First-principles data

A sheet of Zr2Sn2S7Se (Pm) (2 layers) was studied in vdW-DF2 (remark: doubtful: the gap is so narrow that the bands may be inverted), where its mh* (harmonic average over directions) equals 0.418 mₑ.
The (10-10) surface of Y3Au5 (P-62m) (12.6 Å film) was studied in DFT-HSE06 (remark: doubtful: it includes the strain energy of another functional's geometry), where its surface formation energy equals 1.27 J/m2.
Within DFT-r2SCAN, a neutral O vacancy (V_{O}) (next to 2 Mn and 1 Pd) in MnPdO4 (P2_1/c) (36-atom cell, from the pure elements) is found to have an E_form of 2.19 eV.
Within DFT-HSE06, a neutral Cu vacancy (V_{Cu}) in Ir2NiCu2Al3 (Cmm2) (32-atom cell, from the pure elements) (remark: doubtful: it includes the strain energy of another functional's geometry) is found to have an E_form of 1.07 eV.
Within HSE12s, the (11-20) surface of LaNiO6I (P312) (5.2 Å film) is found to have a maximum atom-resolved spin moment of 0.962 Bohr magnetons.
The (10-10) surface of Ca3PdIn3Sn2 (P-62m) (6.5 Å film) was studied in DFT-PBEsol, where its calculated energy gap equals 0.00 eV.
Within DFT-r2SCAN, a neutral Sr vacancy (V_{Sr}) in BaSr2Ag6 (P6/mmm) (27-atom cell, from the pure elements) is found to have an E_form of 2.74 eV.
W substituting for Ta in Ta2Pd3 (I4/mmm) (1 in 10) was studied in r²SCAN+SOC (remark: doubtful: it includes the strain energy of another functional's geometry), where its substitution energy E_sub equals 0.73 eV.
Within GLLB-SC, Sr3SiN3 (R-3) is found to have a mh* (harmonic average over directions) of 0.878 mₑ.
The (10-10) surface of MgYNi2Si2 (P-3m1) (13.9 Å film) was studied in vdW-DF-cx (remark: doubtful: it includes the strain energy of another functional's geometry), where its surface formation energy equals 2.37 J/m2.
Within OFR2, a neutral Mg vacancy (V_{Mg}) in Mg2HfIn (P4/mmm) (32-atom cell) is found to have an average DOS within approximately ±0.4 eV of the Fermi level of 0.480 states/eV per atom.
Within DFT-r2SCAN, Ba replacing La (Ba_{La}) in LaPdSi (P2_13) (12.5% Ba) is found to have an average DOS within approximately ±0.4 eV of the Fermi level of 0.510 states/eV per atom.
V substituting for Co in B20 CoSi (P213) (1 in 16) was studied in PBEsol+SOC (remark: doubtful: the moment doesn't fit the electron count, so bands are partly filled on this k-mesh), where its net magnetic moment of the simulation cell (spin only) equals 2.258 Bohr magnetons, its maximum atom-resolved spin moment equals 0.924 Bohr magnetons and its magnitude of the largest atomic orbital magnetic moment equals 0.016 Bohr magnetons.
Within B3LYP, a neutral Zn vacancy (V_{Zn}) in Cs4ZnAs2 (R-3m) (28-atom cell) is found to have a calculated highest occupied to lowest unoccupied eigenvalue gap of 1.076 eV.
Within DFT-HSE06, chalcopyrite CdSnAs2 is found to have a calculated largest spacing between adjacent energy levels near the Fermi level of 0.244 eV and a calculated highest occupied to lowest unoccupied eigenvalue gap of 0.244 eV. When it is measured, the band gap is 0.26 eV (chalcopyrite).
The (11-20) surface of Mo3RuCo2Si3 (P3m1) (5.9 Å film) was studied in DFT-r2SCAN, where its nearest-neighbor distance averaged over all atoms equals 2.326 angstrom, its separation of the film's two opposite outermost atomic planes equals 4.022 angstrom and its minimum atomic pair distance r_min equals 2.233 angstrom.